Calculated properties

With DFT-LDA, we obtain for polar orthorhombic (Pca21) ZrO2 with Ga on 3.12% of the cation sites and F on 1.56% of the anion sites (stress-free, one quasi-random Zr31GaO63F cell, single domain, axis 1 the long one and 3 along the polarization as counted from fluorite) (remark: not checked against measurements) a C44 of 80 GPa, a C55 of 85 GPa and a C66 of 124 GPa. Calculations on a short-circuited CoSi₂(001)/Hf₀.₅Zr₀.₅O₂(001)/CoSi₂(001) capacitor with a ferroelectric Pca2_1 film and Co-terminated electrodes (8 cation planes thick, ordered alloy, fluorite-type CoSi2 strained to fit the film, abrupt single-domain model, polarization counted from cubic fluorite, polarized from bottom to top, with one O moved from the film's outermost layer into the electrode at the bottom interface, one per 53 Å², neutral cell) with LDA on r2SCAN+rVV10 geometries (remark: not checked against measurements; the electrode is strained by up to 5.1%; an unfinished lab check has two electrodes in the wrong order) yield a film-to-electrode O transfer energy ΔE of 2.39 eV. Calculations on one Cu atom on a free-standing 1H-MoS₂ monolayer with a top-bottom S vacancy pair at the closest possible separation (where it lands, in a periodic sheet of 79 atoms) with HSE06+rVV10 on r2SCAN+rVV10 geometries yield a HOMO level, with the atom-side vacuum level as zero of -5.56 eV and a LUMO level, with the atom-side vacuum level as zero of -4.46 eV. Calculations on a Sb substitutional complexed with a Zn substitutional in silicon-I (charge 0, spin 1/2, about Cs symmetry, nucleus: Si with 4 Si at 2.35 to 2.36 Å, 3.79 Å from the atom with the most spin, mean of 2 alike, the higher in isotropic coupling's size of 2 such) with HSE (remark: probably depends on the cell's size; the isotropic part lacks core polarization) yield a ²⁹Si isotropic hyperfine coupling constant of -6.25 MHz and a ²⁹Si dipolar hyperfine coupling T (A∥ = a_iso + 2T) of -2.88 MHz. With harmonic transition-state theory on rev-vdW-DF2, we obtain for CH₂N* → CH₂* + N* on Ru(101̄5) (remark: this method missed its lab check on barriers) a log10 of the forward rate constant in s⁻¹ at 200 °C of 4.3, a log10 of the forward rate constant in s⁻¹ at 300 °C of 5.9, a log10 of the forward rate constant in s⁻¹ at 400 °C of 7.0 and a log10(k_rev/s⁻¹) at 300 °C, per site at unit coverages of 2.3. Calculations on Si-O bond breaking by HF(aq) plus H₃O⁺(aq) in SiO₂ modeled as a Si(OH)₃-OSi(OH)F₂ cluster (3 further explicit waters, etchant at 1 mol/L, its parts already together, an alternative to the lowest path found, associative path) with LC-ωPBE-D3(BJ)/SMD//B3LYP-D4 (remark: this method missed its lab check) yield a largest free energy barrier at 25 °C measured from the reactants or any preceding minimum of 64.8 kJ mol⁻¹. With HSE06 on r2SCAN geometries, we obtain for an In atom (bonded to 5 O; 3.88 Å from the defect) at interstitial H (charge +1; as a hydroxyl; nearest metals Ga at 2.6 Å, In at 2.6 Å, In at 2.6 Å, In at 3.0 Å and Zn at 3.2 Å) in amorphous multicomponent oxide with In, Ga and Zn cations in a mole ratio of 3:1:1 (remark: such values missed their lab check, which had only other elements; a learned potential made the glass) a ¹¹⁵In quadrupole coupling C_Q (eQV_zz/h) of 158 MHz. Calculations on the reaction Ru(tmm)(CO)2* + H2 → RuH(CO)2(tmm·H)* (and then RuC6H8O2 leaves to the gas) on AlN(0001), with NH2 on three in four of the top Al atoms and NH3 on the rest, carrying the product of Ru(tmm)(CO)3 → Ru(tmm)(CO)2* + CO (1.00 nm² cell) with ωB97M-V//r2SCAN+rVV10 (remark: not checked against measurements; the polar slab has an unscreened field; the precursor's own reaction is doubtful; the saddle may be that of another motion) yield a reaction barrier from the adsorbed state of 0.87 eV and an E_TS − E(separated reactants) of 0.77 eV. With transition-state theory on HSE06-D3(BJ)//r2SCAN+rVV10, we obtain for the reaction O-H* + Si(nPr)(OMe)3 → O-Si(nPr)(OMe)2* + MeOH (Si(nPr)(OMe)3 = trimethoxy(propyl)silane) on a-HfO₂ with a surface OH coverage of 6.7 per nm² (1.19 nm² cell, gas at 10 Pa) (remark: r2SCAN+rVV10 missed its lab check on sticking probabilities; one patch of a glass that a learned potential made; other bonds change too) a log10 of the reverse rate constant in s⁻¹ at 250 °C of 3.1. Calculations on Ti-doped Cu(111)/bcc Ta(110) coincidence interface (one solute atom per 0.78 nm², matched at 14:10 surface cells, rotated by 10.2°, Ta strained by 3.1% and -2.7%) with RPBE (remark: the same calculation in r2SCAN missed its lab check; an idealized interface, with no sites tried inside the Ta; the conductor would break within itself first) yield a solute-induced change in the work of separation per solute atom in the Rice-Wang model, solute on the Cu side after fracture (negative = embrittling) of 0.25 eV. Calculations on an H atom (nearest O at 0.968 and 2.16 Å; its O has Ga at 2.15 Å (which has 5 O), Ga at 2.17 Å (5 O), In at 2.31 Å (5 O)) at interstitial H (charge 0; as a hydroxyl; nearest metals Ga at 2.4 Å, Ga at 2.6 Å, In at 2.7 Å, In at 2.8 Å and Ga at 2.8 Å) in a-InGaO (In:Ga = 1:1) with HSE06 on r2SCAN geometries (remark: a learned potential made the glass; this form is never the stable one in HSE06) yield a site-projected s spin magnetisation (PAW sphere) of -0.001 electrons. With HSE, we obtain for Si-site P in zircon-type hafnium silicate (in its lowest form at each charge) (remark: not checked against measurements) a transition level (-1/+1) above E_v of 5.75 eV, a pressure coefficient of the energy separation from the VBM up to the (+1/-1) level of 21 meV/GPa and a rate of change with pressure of E_C − E_T for the (+1/-1) level of 4 meV/GPa. Calculations on CH₃C(CH₂)CH₃* on Rh(111) with r2SCAN+rVV10//rev-vdW-DF2 (remark: the same calculation in rev-vdW-DF2 missed its lab check; the slab's lower magnetic state isn't used) yield an adsorption energy, with more negative values meaning stronger binding of -1.62 eV and an energy of formation from CH₄(g) and H₂(g) of 2.08 eV. Calculations on Pd₃Ga₇ (Im3̄m) (r2SCAN structure) with PBEsol + Boltzmann transport with a constant relaxation time (remark: the same calculation in r2SCAN missed its lab check on Hall coefficients for a constant mean free path; the mean Hall coefficient's sign depends on the scattering that is assumed) yield a weak-field ordinary Hall coefficient at 295 K of -0.423 ×10⁻¹⁰ m³/C. With B2GP-PLYP-D3(BJ)//ωB97X-D3(BJ), we obtain for the gas-phase dissociative electron attachment e⁻ + SiH(NMe2) → Si(NMe2)⁻ + H (remark: not checked against measurements; a ground state's spin is unsure) a thermodynamic energy threshold E_thr at 0 K of 3.05 eV. Calculations on chlorine transfer from adsorbed CH₃Cl to the Si-terminated (101̄1) surface of hexagonal MoSi₂ to form adsorbed CH₃ with rev-vdW-DF2 (remark: not checked against measurements) yield an energy change of the surface reaction, each species adsorbed on its own of -1.83 eV. With r²SCAN, we obtain for W on Hf's site in HfZrO4 (Pc) (net spin 1 μB at charge -5 and 0 μB at charge -6) (remark: one charge is never the lowest (negative U); the same atoms are lower as another defect; an unsure charge correction; one charge would lose its carrier to a band; such energies were too low in their lab check) an optical ionization energy (vertical) for electron detrapping from charge -6 of 0.77 eV. Calculations on La_Hf in a stack of (001)-oriented m-HfO₂ between (001)-oriented Ti₃AlC electrodes (2.8 Å from the electrode's outer plane at interface 1, at a site bonded to 6 O, 7.5×10¹³ per cm²) with HSE (remark: one site in one model; run without spin; only its sign was checked against measurements) yield an electron injection barrier shift (positive = EWF increase) of 0.12 eV. Calculations on W at the Σ5 symmetric tilt GB in bcc Mo with boundary plane (310) and tilt axis [001] (substituting for Mo, 3.19 solute atoms per nm²) with r2SCAN + Landauer transport (remark: this method missed its lab check on pure metals' clean boundaries; the solute hardly binds there; the solute's site lies off the boundary plane; may not be converged) yield a RA_doped − RA_clean of 0.015 fΩ m², a Sharvin-corrected specific resistance of 0.683 fΩ m², a mean electron reflection probability of 45.6 % and a G/A (Landauer) of 0.6677 ×10¹⁵ S/m². Calculations on gaseous SnHCl⁺ (doublet, rearranged, cation of: chlorohydridotin) with ωB97X-D3(BJ) yield a Hirshfeld charge of the tin atom of 0.68 e, a Hirshfeld charge of the hydrogen atom of 0.19 e, a Hirshfeld charge of the chlorine atom of 0.12 e, a Hirshfeld N_α − N_β for the Sn atom of 0.96, a Hirshfeld N_α − N_β for the H atom of 0.01 and a Hirshfeld N_α − N_β for the Cl atom of 0.03. Calculations on polar orthorhombic (Pca21) HfO2 with Al on 6.25% of the cation sites and compensating vacancies on 1.56% of the O sites ((001) film at -3% biaxial strain, one quasi-random Hf30Al2O63 cell, uniform polarization reversal through the tetragonal structure) with DFT-LDA (remark: the same calculation in r2SCAN+rVV10 missed its lab check; real films switch at far lower fields) yield an intrinsic coercive field for forward switching, from the steepest slope of the energy path of 13.8 MV/cm and a backward intrinsic coercive field (maximum-slope estimate from the switching path) of 12.9 MV/cm. Calculations on Al-site Ru in α-alumina (R3̄c) (in its lowest form at each charge) with r²SCAN (remark: the supercell may bias an open shell's anisotropy; not checked against measurements) yield a strain derivative of the defect formation energy, dE_f/dε, for biaxial tension in the (001) plane, q = +1, E_F at the VBM of -75 meV/%, a dE_f/dε for uniaxial stress ∥ [100] (ε > 0 in tension, q = +1, E_F = E_VBM, min. over orientations) of -38 meV/% and a maximum strain derivative of the defect formation energy over orientations, uniaxial tension along [100], charge state +1, Fermi level at the VBM of -13 meV/%. Calculations on polar o-Hf₀.₅Zr₀.₅O₂ with 6.25% of the cations replaced by Ti (clamped to the polar phase's (111) plane at +2% biaxial strain, in its own lowest orientation, one quasi-random Hf15Zr15Ti2O64 cell) with r2SCAN+rVV10 yield an ECN of Ti of 5.5, an average bond length of Ti of 1.985 Å, an ECN of Hf of 6.5, an average bond length of Hf of 2.133 Å, an ECN of Zr of 6.6 and an average bond length of Zr of 2.149 Å. With HSE06 on r2SCAN geometries, we obtain for an O atom (bonded to 2 In and 1 Ga at 1.87 to 2.15 Å) in amorphous InGaZnO4 of low density (4.75 g/cm³) (defect-free, quenched sample 8) (remark: such values missed their lab check; a learned potential made the glass) a nuclear quadrupole coupling constant C_Q of ¹⁷O of 4.99 MHz.